LDA predicts that SrMo6PS7 (space group P1) (middle pair) (remark: doubtful: the cells may differ in a second way, such as a distortion that only some of them made, so their differences needn't come from the stated change) has an electronic density of states near the Fermi level (within about 0.4 eV) of 0.479 states/eV per atom.

PET-MAD-S 1.6 (machine-learned potential) gives In substituting for Al in Ti3AlC (space group R-3m) (1 in 7) a substitution energy of -0.1 eV.